| compound | symmetry | theory | remark | result |
|---|---|---|---|---|
| cubic LaSc3S4 | Pm-3m, No. 221 | MACE-MPA-0 (machine-learned potential) | without LO-TO splitting | highest phonon wavenumber at q = 0 (without LO–TO splitting) 344 1/cm |
| tetragonal CsAgH2I4 | I422, No. 97 | HSE | - | theoretical smallest direct gap 1.920 eV |